clean a-HfO2 surface, reaction C4H9S* → C4H8 + S* + H* at a full inhibitor layer of butanethiol (bound by BuSH → C4H9S* + H*; 0.8 per nm²), 1.19 nm² supercell; transition-state theory on optB88-vdW//r2SCAN+rVV10 (remark: r2SCAN+rVV10 missed its lab check on layers' densities and losses; one patch of a glass that a learned potential made); log10 of the site-normalised net rate (s⁻¹) at 150 °C, parallel reactions not considered: -12.5; log10 of the site-normalised net rate (s⁻¹) at 250 °C, parallel reactions not considered: -7.6; log10 of the site-normalised net rate (s⁻¹) at 350 °C, parallel reactions not considered: -4.2; log10 of the site-normalised net rate (s⁻¹) at 450 °C, parallel reactions not considered: -1.8
bare Ru(0001), bis(ethylcyclopentadienyl)ruthenium adsorbed on a full inhibitor layer of phenylphosphonic acid (bound by PhPO3H2 → PC6H6O3* + ½ H2; 1.9 per nm²), 1.57 nm² cell; optB88-vdW//r2SCAN+rVV10 (remark: not checked against measurements); molecular adsorption energy, E(surface + molecule) − E(surface) − E(molecule): -1.25 eV
silicon (100)-(2×1) surface in which every dimer carries one NH2 group and one hydrogen atom (NH2 always on the same side of the row), tricarbonyl(trimethylenemethane)ruthenium adsorbed on a full inhibitor layer of butanethiol (bound by BuSH + NH2* → C4H9S* + NH3; 3.4 per nm²), less one molecule per cell,, 1.18 nm² supercell; transition-state theory on r2SCAN+rVV10 (remark: not checked against measurements; with estimated vibrations); molecular desorption activation energy from the local Arrhenius slope at 250 °C: 0.49 eV; log₁₀ of the Arrhenius prefactor for desorption of the intact molecule, in s⁻¹, at 250 °C: 17.6; log10 of the molecular desorption rate constant in s⁻¹ at 150 °C: 11.7; log10 of the molecular desorption rate constant in s⁻¹ at 250 °C: 12.8
amorphous InGaZnO4 with 6.9 OH/nm², tricarbonyl(trimethylenemethane)ruthenium adsorbed on a full inhibitor layer of aniline (bound by aniline + OH* → C6H6N* + H2O; 4.3 per nm²), 1.16 nm² surface unit cell, gas-phase pressure of 10 Pa; transition-state theory on HSE06-D3(BJ)//r2SCAN+rVV10 (remark: not checked against measurements; one patch of a glass that a learned potential made; the slab has a lower form; with estimated vibrations); common logarithm of the fraction of sites occupied by the intact molecule at equilibrium at 250 °C, disregarding reactions: -9.1
Si0.5Ge0.5(100)(2×1) at 1 ML H coverage (one H on each dimer atom), reaction RuCp2 → Ru(C5H5)* + C5H5* (RuCp2 = bis(cyclopentadienyl)ruthenium), 1.22 nm² surface unit cell, gas-phase pressure of 10 Pa; transition-state theory on r2SCAN+rVV10 (remark: this method missed its lab check on sticking probabilities; a lower path may exist; one random arrangement of the alloy; other bonds change too; the product can fall back, so it assumes a further step that takes 1 s; the saddle covers only part of the step; with estimated vibrations); log10 of the site-normalised net rate (s⁻¹) at 150 °C, parallel reactions not considered: -31.0; log10 of the site-normalised net rate (s⁻¹) at 250 °C, parallel reactions not considered: -27.4; log10 of the site-normalised net rate (s⁻¹) at 350 °C, parallel reactions not considered: -25.0; log10 of the site-normalised net rate (s⁻¹) at 450 °C, parallel reactions not considered: -23.3
clean Cu(111), inhibitor layer of CF3C2H4SH (bound by CF3C2H4SH → C3H4SF3* + ½ H2), 1.48 nm² supercell; rev-vdW-DF2//r2SCAN+rVV10 (remark: r2SCAN+rVV10 missed its lab check on layers' densities and losses); stepwise reaction energy per added molecule for a coverage increase from 0 to 0.7 molecules/nm²: -1.07 eV
hydroxylated wurtzite ZnO(0001), with 5.6 bridging OH per nm², reaction [C6H5N]H* + Ru(EtCp)2 → [C6H5N]Ru(EtCp)* + EtCpH (Ru(EtCp)2 = bis(ethylcyclopentadienyl)ruthenium) at a full inhibitor layer of aniline (bound by aniline + OH* → C6H6N* + H2O; 4.9 per nm²), less one molecule per cell,, 1.44 nm² cell, gas at 10 Pa; transition-state theory on r2SCAN+rVV10 (remark: not checked against measurements; from a constrained structure, not a true saddle; the final products' energy is unknown; the polar slab has an unscreened field; with estimated vibrations); log10 of the site-normalised net rate (s⁻¹) at 150 °C, parallel reactions not considered: -69.1; log10 of the site-normalised net rate (s⁻¹) at 250 °C, parallel reactions not considered: -56.0; log10 of the site-normalised net rate (s⁻¹) at 350 °C, parallel reactions not considered: -47.1
native cobalt oxide, modelled as wurtzite CoO(0001) with 5.7 bridging OH/nm², reaction O-H* + Hf(NMe2)4 → O-Hf(NMe2)3* + HNMe2 (Hf(NMe2)4 = tetrakis(dimethylamido)hafnium) at a full inhibitor layer of butylphosphonic acid (bound by BuPO3H2 → PC4H10O3* + H*; 2.8 per nm²), less one molecule per cell,, 1.40 nm² supercell; r2SCAN+rVV10 (remark: not checked against measurements; from a constrained structure, not a true saddle; the true top may be higher); transition-state energy relative to the separated reactants: -0.84 eV